Compound, Case, Method, Remark, Result
amorphous In-Zn oxide (In:Zn = 1:3), "O atom (bonded to 1 In and 3 Zn; 2.93 Å from the defect) at an O vacancy (charge 0; the missing O was bonded to 1 In and 3 Zn; nearest metals Zn at 1.7 Å, In at 1.9 Å, Zn at 2.1 Å, Zn at 2.4 Å and Zn at 3.2 Å)", LAK on r²SCAN geometries, such values missed their lab check; a learned potential made the glass; it may ionize in a larger cell, electric quadrupole coupling constant C_Q of the O-17 nucleus 1.76 MHz
amorphous In-Ga-Zn oxide (In:Ga:Zn = 1:2:1), "O atom (bonded to 2 In, 1 Ga and 1 Zn; 2.72 Å from the defect) at an O vacancy holding one H (charge -1; as H on metal; the missing O was bonded to 3 In and 1 Ga; nearest metals Ga at 2.3 Å, In at 2.3 Å, In at 2.4 Å, In at 2.5 Å and Zn at 3.1 Å)", r2SCAN meta-GGA, "such values missed their lab check; a learned potential made the glass; it may ionize in a larger cell; metals trap two of the electrons, and in HSE06 such forms are almost never as stable as charge +1; includes a lasting rearrangement of the glass", electric quadrupole coupling constant C_Q of the O-17 nucleus 1.76 MHz; η_Q 0.58
"In-Ga-Zn oxide (amorphous, 1:1:2 metal atomic ratio)", "O atom (bonded to 2 In and 1 Ga at 1.85 to 2.22 Å), defect-free, quenched sample 5", HSE06 on r²SCAN geometries, such values missed their lab check; a learned potential made the glass, electric quadrupole coupling constant C_Q of the O-17 nucleus 6.03 MHz
"In-Ga-Zn oxide (amorphous, 1:1:4 metal atomic ratio)", "O atom (bonded to 1 In, 1 Ga and 1 Zn; 3.45 Å from the defect) at an O vacancy (charge +2; the missing O was bonded to 1 In and 3 Zn; nearest metals Zn at 2.0 Å, Zn at 2.3 Å, In at 2.4 Å, Zn at 2.6 Å and Zn at 3.3 Å)", r2SCAN meta-GGA, such values missed their lab check; a learned potential made the glass, electric quadrupole coupling constant C_Q of the O-17 nucleus 4.81 MHz; η_Q 0.31
"In-Ga-Zn oxide (amorphous, 3:1:1 metal atomic ratio)", "O atom (bonded to 2 In and 1 Ga; 3.11 Å from the defect) at interstitial H (charge -1; as H on metal; nearest metals In at 2.0 Å, In at 2.0 Å, In at 2.8 Å, In at 2.9 Å and In at 3.0 Å)", r2SCAN meta-GGA, such values missed their lab check; a learned potential made the glass; usually not the lowest form at this charge; includes a lasting rearrangement of the glass, electric quadrupole coupling constant C_Q of the O-17 nucleus 5.03 MHz; η_Q 0.84
amorphous In-Ga-Zn oxide (In:Ga:Zn = 2:3:1), "O atom (bonded to 1 In, 1 Ga and 1 Zn at 1.80 to 2.10 Å), defect-free, quenched sample 1", r²SCAN with semicore states, such values missed their lab check; a learned potential made the glass, electric quadrupole coupling constant C_Q of the O-17 nucleus 5.13 MHz
"In-Ga-Zn oxide (amorphous, 2:1:3 metal atomic ratio)", "O atom (bonded to 1 In, 1 Ga and 2 Zn; 3.90 Å from the defect) at interstitial H (charge -1; as a hydroxyl; nearest metals In at 2.5 Å, Zn at 2.7 Å, In at 2.8 Å, In at 2.8 Å and In at 3.1 Å)", HSE06 on r²SCAN geometries, "such values missed their lab check; a learned potential made the glass; it may ionize in a larger cell; metals trap two of the electrons, and in HSE06 such forms are almost never as stable as charge +1; includes a lasting rearrangement of the glass", electric quadrupole coupling constant C_Q of the O-17 nucleus 4.60 MHz
amorphous GaZnO_x (Ga/Zn = 1/5), "O atom (bonded to 1 Ga and 3 Zn; 3.86 Å from the defect) at an O vacancy holding two H (charge +2; as one H on metal and a hydroxyl; the missing O was bonded to 4 Zn; nearest metals Zn at 2.1 Å, Zn at 2.2 Å, Zn at 2.3 Å, Zn at 2.8 Å and Zn at 3.7 Å)", HSE06 on r²SCAN geometries, "such values missed their lab check; a learned potential made the glass; the sign means little, as η is near 1", electric quadrupole coupling constant C_Q of the O-17 nucleus -2.60 MHz
amorphous In-Ga-Zn oxide (In:Ga:Zn = 4:1:1), "O atom (bonded to 3 In and 1 Zn; to 2 In and 1 Zn without the defect; 3.03 Å from the defect) at an O vacancy (charge +2; the missing O was bonded to 3 In and 1 Zn; nearest metals In at 2.4 Å, In at 2.6 Å, Zn at 2.6 Å, In at 2.7 Å and In at 3.3 Å)", HSE06 on r²SCAN geometries, such values missed their lab check; a learned potential made the glass, electric quadrupole coupling constant C_Q of the O-17 nucleus -1.89 MHz
amorphous Ga-Zn oxide (Ga:Zn = 1:1), "O atom (bonded to 1 Ga and 2 Zn; 3.12 Å from the defect) at an O vacancy holding two H (charge 0; as two H on metals; the missing O was bonded to 2 Ga and 1 Zn; nearest metals Ga at 1.8 Å, Zn at 1.9 Å, Ga at 2.2 Å, Zn at 3.2 Å and Ga at 3.2 Å)", HSE06 on r²SCAN geometries, such values missed their lab check; a learned potential made the glass, electric quadrupole coupling constant C_Q of the O-17 nucleus 5.46 MHz
"In-Ga-Zn oxide (amorphous, 1:4:1 metal atomic ratio)", "O atom (bonded to 1 In and 2 Ga; 3.36 Å from the defect) at an O vacancy (charge 0; the missing O was bonded to 1 In and 2 Ga; nearest metals Ga at 1.6 Å, Ga at 1.7 Å, In at 2.0 Å, Ga at 3.0 Å and Ga at 3.3 Å)", HSE06 on r²SCAN geometries, such values missed their lab check; a learned potential made the glass, electric quadrupole coupling constant C_Q of the O-17 nucleus 4.19 MHz
a-InGaZnO4 cooled at a rate of 270 × 10¹² K/s, "O atom (bonded to 2 In, 1 Ga and 1 Zn; to 1 In, 1 Ga and 2 Zn without the defect; 2.00 Å from the defect) at an O vacancy holding one H (charge +1; as H on metal; the missing O was bonded to 1 In and 2 Zn; nearest metals Zn at 1.8 Å, In at 2.2 Å, Zn at 2.3 Å, In at 2.8 Å and Ga at 3.1 Å)", r2SCAN meta-GGA, such values missed their lab check; a learned potential made the glass; includes a lasting rearrangement of the glass, electric quadrupole coupling constant C_Q of the O-17 nucleus -2.44 MHz; η_Q 0.21
amorphous In-Ga-Zn oxide (In:Ga:Zn = 5:1:3), "O atom (bonded to 3 In; 3.79 Å from the defect) at interstitial H (charge -1; as a hydroxyl; nearest metals Zn at 2.5 Å, Zn at 2.6 Å, Zn at 2.6 Å, In at 2.9 Å and In at 2.9 Å)", r2SCAN meta-GGA, "such values missed their lab check; a learned potential made the glass; metals trap two of the electrons, and in HSE06 such forms are almost never as stable as charge +1; includes a lasting rearrangement of the glass", electric quadrupole coupling constant C_Q of the O-17 nucleus 6.06 MHz; η_Q 0.20
"In-Ga-Zn oxide (amorphous, 2:1:2 metal atomic ratio)", "O atom (bonded to 2 Ga and 1 Zn; 3.90 Å from the defect) at an O vacancy holding one H (charge +1; as H on metal; the missing O was bonded to 2 In and 2 Zn; nearest metals In at 2.1 Å, In at 2.3 Å, Zn at 2.5 Å, Zn at 3.1 Å and In at 3.7 Å)", LAK on r²SCAN geometries, such values missed their lab check; a learned potential made the glass, electric quadrupole coupling constant C_Q of the O-17 nucleus -4.58 MHz
amorphous InGaO_x (In/Ga = 3/1), "O atom (bonded to 2 In and 2 Ga; 3.82 Å from the defect) at an O vacancy (charge 0; the missing O was bonded to 3 In; nearest metals In at 1.8 Å, In at 2.2 Å, In at 2.3 Å, In at 2.8 Å and Ga at 3.8 Å)", LAK on r²SCAN geometries, such values missed their lab check; a learned potential made the glass, electric quadrupole coupling constant C_Q of the O-17 nucleus 1.88 MHz
amorphous In-Ga-Zn oxide (In:Ga:Zn = 1:3:2), "O atom (bonded to 2 In, 1 Ga and 1 Zn; 2.96 Å from the defect) at interstitial H (charge -1; as H on metal; nearest metals Zn at 1.7 Å, Zn at 1.7 Å, Zn at 2.4 Å, Zn at 3.1 Å and In at 3.1 Å)", LAK on r²SCAN geometries, such values missed their lab check; a learned potential made the glass; usually not the lowest form at this charge, electric quadrupole coupling constant C_Q of the O-17 nucleus -1.99 MHz
"In-Ga-Zn oxide (amorphous, 4:2:3 metal atomic ratio)", "O atom (bonded to 2 In and 1 Ga at 1.87 to 2.32 Å), defect-free, quenched sample 1", HSE06 on r²SCAN geometries, such values missed their lab check; a learned potential made the glass, electric quadrupole coupling constant C_Q of the O-17 nucleus 5.30 MHz
"In-Ga-Zn oxide (amorphous, 3:2:1 metal atomic ratio)", "O atom (bonded to 3 In and 1 Zn; 2.48 Å from the defect) at interstitial H (charge -1; as H on metal; nearest metals Ga at 1.8 Å, In at 2.0 Å, Zn at 2.4 Å, In at 2.5 Å and Ga at 2.8 Å)", HSE06 on r²SCAN geometries, such values missed their lab check; a learned potential made the glass; usually not the lowest form at this charge; includes a lasting rearrangement of the glass, electric quadrupole coupling constant C_Q of the O-17 nucleus -2.47 MHz
"In-Ga-Zn oxide (amorphous, 2:1:1 metal atomic ratio)", "O atom (bonded to 2 In and 1 Ga at 1.83 to 2.16 Å) (the higher in coupling of 2 such), defect-free, quenched sample 5", LAK on r²SCAN geometries, such values missed their lab check; a learned potential made the glass, electric quadrupole coupling constant C_Q of the O-17 nucleus 5.05 MHz
"In-Ga-Zn oxide (amorphous, 3:1:2 metal atomic ratio)", "O atom (bonded to 1 Ga and 3 Zn at 1.86 to 2.02 Å), defect-free, quenched sample 5", r²SCAN with semicore states, such values missed their lab check; a learned potential made the glass, electric quadrupole coupling constant C_Q of the O-17 nucleus -2.30 MHz
amorphous GaZnO_x (Ga/Zn = 2/1), "O atom (bonded to 3 Ga at 1.83 to 1.90 Å), defect-free, quenched sample 1", HSE06 on r²SCAN geometries, such values missed their lab check; a learned potential made the glass, electric quadrupole coupling constant C_Q of the O-17 nucleus 6.35 MHz
"In-Ga-Zn oxide (amorphous, 2:2:1 metal atomic ratio)", "O atom (bonded to 1 In, 1 Ga and 1 Zn at 1.86 to 2.11 Å), defect-free, quenched sample 2", r²SCAN with semicore states, such values missed their lab check; a learned potential made the glass, electric quadrupole coupling constant C_Q of the O-17 nucleus 4.81 MHz
amorphous In-Zn oxide (In:Zn = 1:1), "O atom (bonded to 3 In and 1 Zn; 2.48 Å from the defect) at an O vacancy holding two H (charge 0; as two H on metals; the missing O was bonded to 4 In; nearest metals In at 2.1 Å, In at 2.1 Å, In at 2.3 Å, In at 2.5 Å and In at 3.5 Å)", HSE06 on r²SCAN geometries, such values missed their lab check; a learned potential made the glass; includes a lasting rearrangement of the glass, electric quadrupole coupling constant C_Q of the O-17 nucleus 1.63 MHz
amorphous In-Ga oxide (In:Ga = 1:2), "O atom (bonded to 1 In and 2 Ga; 2.85 Å from the defect) at interstitial H (charge -1; as H on metal; nearest metals In at 1.8 Å, Ga at 2.1 Å, Ga at 3.1 Å, Ga at 3.4 Å and Ga at 3.7 Å)", HSE06 on r²SCAN geometries, such values missed their lab check; a learned potential made the glass; usually not the lowest form at this charge, electric quadrupole coupling constant C_Q of the O-17 nucleus 6.49 MHz